First-principles data

Ga2SeS in P63mc (+1.5% biaxial strain in the (0001) plane) was studied in revPBE+D3, where its electron effective mass m* equals 0.14 m₀.
ordered W0.5Mo0.5S2 in No. 187 (-3% (0001) biaxial strain) was studied in PBE+D3(BJ), where its electron effective mass m* equals 0.45 m₀.
Within PBEsol, carbon dioxide (CO2) in No. 5 (-4.5% (001) biaxial strain) (remark: doubtful) is found to have an electron effective mass m* of 1.81 m₀.
vacancy-ordered double perovskite potassium hexachlorotitanate (-0.8% [110] uniaxial strain) was studied in PBEsol (remark: doubtful), where its electron effective mass m* equals 2.04 m₀.
Within r2SCAN, ordered Zr0.25Hf0.75O2 in No. 10 (remark: doubtful) is found to have an electron effective mass m* of 0.96 m₀.
ordered Sn0.5Si0.5O2 in No. 65 was studied in LDA, where its electron effective mass m* equals 0.30 m₀.
the cesium palladium fluoride Cs2PdF6 in No. 225 (+1% [111] uniaxial strain) was studied in WC, where its electron effective mass m* equals 3.89 m₀.
Within PBEsol, the strontium zirconium titanium oxide Sr2ZrTiO6 in No. 87 (remark: doubtful) is found to have an electron effective mass m* of 0.75 m₀.